Computed values

When SiH4 adsorbed on a-SiO2 in the dried state (surface concentration of free OH: 1.4/nm²) with Si sites that are strained and exposed (cell footprint 1.45 nm²) is calculated with transition-state theory on rev-vdW-DF2//r2SCAN+rVV10 (remark: not checked against measurements; one patch of a glass that a learned potential made; the slab has a lower form), the activation energy of non-dissociative desorption at 250 °C (Arrhenius) is 0.19 eV, the log10 k_des (k_des in s⁻¹) for desorption of the intact molecule at 150 °C is 11.6, the log10 k_des (k_des in s⁻¹) for desorption of the intact molecule at 250 °C is 12.1, the log10 k_des (k_des in s⁻¹) for desorption of the intact molecule at 350 °C is 12.4 and the log10 k_des (k_des in s⁻¹) for desorption of the intact molecule at 450 °C is 12.6.
When ruthenium thermal ALD on the Ru(10-15) surface by alternating Ru(Me-amd)2(CO)2 and CH3OH pulses (doses: 10 Pa for 2 s then 100 Pa for 10 s, with 5 s purges, Me-amd: N,N'-dimethylacetamidinate) is calculated with a mean-field microkinetic model on RPBE//rev-vdW-DF2 (worse than guessing on published processes) (remark: this model missed its lab check; every site acts as a step edge in the model; the precursor already loosens a ligand as it lands; the model has no sink for the precursor's carbon, so any that stays limits growth; near this end, growth that counts as self-limited may still rise with the dose), the bottom of the ALD process temperature window, scan of 50–400 °C is 325 °C.
We ran RPBE + a wind-force scattering model on the jump of one host Hf atom into a neighboring Hf vacancy in HfSi (space group Pnma, No. 62) (d = 3.33 Å, Δ(x, y, z) = (-0.35, 0.5, 0.25) in fractional coordinates) (remark: the same calculation in r2SCAN missed its lab check; its sign is often wrong in transition metals) and found that its electron-wind coefficient K = Z*_wind ρ for current along the jump (negative for a push along the electron flow) is -91 micro-ohm cm.
When the reaction Rh(C2H4)2(acac)(g) + 7 O2(g) → Rh(s) + 7 CO2(g) + 2 CO(g) + 15/2 H2(g) (acac: acetylacetonate) is calculated with optB88-vdW//rev-vdW-DF2 (remark: this method missed its lab check, putting depositions too far uphill), the ΔE_elec of reaction is -24.86 eV, the thermodynamic driving force as ΔG of reaction at 200 °C, each gas at 1 bar is -31.15 eV, the thermodynamic driving force as ΔG of reaction at 300 °C, each gas at 1 bar is -32.18 eV and the thermodynamic driving force as ΔG of reaction at 400 °C, each gas at 1 bar is -33.23 eV.
When cyclo-CCH2CH2CHCCHCH2CH adsorbed on Ir(111) is calculated with optB88-vdW//rev-vdW-DF2 (remark: the same calculation in rev-vdW-DF2 missed its lab check), the formation energy with CH4(g) and H2(g) as reference states is 6.53 eV.
We ran HSE06 hybrid DFT on H_i near the a-HfO2/a-SiO2 interface (host a-SiO2, depth from interface 1: 0.8 Å, bonded neighbors: 1 O at q = +1, 1 Hf at q = -1) (remark: one site in one model) and found that its M_tot (spin) for charge state +1 is 0.00 μB, its d(H–O), shortest bond of the H atom, q = +1 is 0.968 Å and its q_IAO(H), charge state +1 is 0.42 e.
We ran r2SCAN ΔSCF on r2SCAN+rVV10 geometries on a surface Hf atom (bonded to 4 O and 2 F, and to F of the adsorbate; 0.9 Å below the adsorbate-free surface's top heavy atom) beside reacted HF (split into F (on Hf) and H (on O)) on monoclinic HfO2(001) after fluorination, with 7.6 F atoms/nm² in bridge sites (θ = 0.95 nm⁻²) (remark: its lab check passed, but had no case like this; one of several forms of this termination; the surface is metastable, as it has a lower form; other products may be lower; less sure for a transition metal in a compound) and found that its binding energy offset of the hafnium 4f7/2 photoemission peak from the substrate's own peak is 0.50 eV, its initial-state contribution to the Hf 4f7/2 core-level shift relative to the substrate peak is 0.00 eV and its Hf 4f7/2 final-state shift vs. the substrate line is 0.50 eV.
We ran r2SCAN with HSE06 band edges on Fe on Ga's site in ZnInGaO4 (space group R3m) (in the growth that favours it most, with chemical potentials relative to the elements of -2.59 eV for Fe and -3.76 eV for Ga) (remark: the defect may not keep this charge in a larger cell; not checked against measurements) and found that its ΔEf(q = -1) with the Fermi energy at the VBM is 3.97 eV.
When As_Al in cubic AlAs (ground-state configuration in each charge state) is calculated with HSE06 hybrid DFT (remark: not checked against measurements), the change in defect formation energy at -1.5% volumetric strain under hydrostatic deformation, charge state +1, Fermi level at the VBM is 39 meV, the change in defect formation energy at +1.5% volumetric strain under hydrostatic deformation, charge state +1, Fermi level at the VBM is -37 meV, the ΔE_form (-2% biaxial strain, (001) plane, q = +1, EF at VBM) is 119 meV, the ΔE_form (+2% biaxial strain, (001) plane, q = +1, EF at VBM) is 66 meV, the formation energy change ΔE_form at the VBM for defect charge +1 (uniaxial stress ∥ [110], -1% strain) is 71 meV and the formation energy change ΔE_form at the VBM for defect charge +1 (uniaxial stress ∥ [110], +1% strain) is 14 meV.
We ran r2SCAN+rVV10 on Hf0.5Zr0.5O2:Gd (Pca2₁, 6.25% cation-site substitution, 1.56% of O sites vacant for charge balance) ((111) film, 0% epitaxial strain, one Hf15Zr15Gd2O63 SQS supercell) and found that its cell volume normalised by the number of cation sites is 33.96 Å^3, its mean displacement of the anions along the polar axis from the cubic fluorite positions is 0.273 Å and its average in-plane normal stress, (σ1 + σ2)/2, tension positive is 0.2 GPa.
When Sc3TlB (space group Pm-3m, No. 221) (geometry optimized at the r²SCAN level) is calculated with HSE06 + Boltzmann transport with a constant relaxation time (remark: the same calculation in r2SCAN missed its lab check on Hall coefficients for a constant mean free path), the ordinary Hall effect (OHE) coefficient at 295 K (weak field, negative for electrons) is 8.85 ×10⁻¹⁰ m³/C.
When gas-phase dissociative attachment (e + SiCl(OH) → OH + SiCl⁻) is calculated with PBE0-D3(BJ)//ωB97X-D3(BJ) (remark: not checked against measurements), the minimum energy thermochemically required for the reaction at 0 K is 3.82 eV.
We ran HSE06 hybrid DFT on O_Se in freestanding 1L WSe2 (2H phase, biaxial strain ε = +4%) (remark: not checked against measurements) and found that its formation energy of the neutral defect relative to gas-phase O2 and solid Se is -0.72 eV.
When an inhibitor layer of phenol (bound by phenol → C6H5O* + ½ H2) on bare Cu(111) surface (cell footprint 1.48 nm²) is calculated with r2SCAN+rVV10 (remark: this method missed its lab check on layers' densities and losses), the incremental reaction energy per molecule from 0 to 0.7 molecules per nm² is -0.79 eV, the incremental reaction energy per molecule from 0.7 to 1.3 molecules per nm² is -0.85 eV, the incremental reaction energy per molecule from 1.3 to 2 molecules per nm² is -0.80 eV, the incremental reaction energy per molecule from 2 to 2.7 molecules per nm² is -0.61 eV, the incremental reaction energy per molecule from 2.7 to 3.4 molecules per nm² is -0.66 eV and the incremental reaction energy per molecule from 3.4 to 4 molecules per nm² is -0.52 eV.
When the reaction of GaF3 with HCl to form GaClF2 and HF in the gas phase is calculated with PBE0-D3(BJ)//ωB97X-D3(BJ), the 298 K reaction enthalpy is -37.4 kJ/mol.
When the initial uptake of tricarbonyl(trimethylenemethane)ruthenium after the inhibitor butylphosphonic acid (100 Pa; a layer with a one-molecule gap in each cell wherever it stays) on Cu2O(100) representing native copper oxide (bridging OH density 5.6 nm⁻²) versus a-SiO2 (OH density 4.1 nm⁻²) (P_prec = 10 Pa) is calculated with transition-state theory on optB88-vdW//r2SCAN+rVV10 (no better than guessing on published processes) (remark: r2SCAN+rVV10 missed its lab check on sticking probabilities; first steps on ideal surfaces, not a film's selectivity; one patch of a glass that a learned potential made; the reference surface relaxed to a lower form; the slab has a lower form; this approach missed its lab check on selectivity; uptake on SiO2 may be too high; uptake on oxidised Cu is rough), the log₁₀ of the uptake-rate ratio of oxidized Cu to SiO2 at 150 °C is -30.0, the log₁₀ of the uptake-rate ratio of oxidized Cu to SiO2 at 250 °C is -24.2 and the log₁₀ of the uptake-rate ratio of oxidized Cu to SiO2 at 350 °C is -20.2.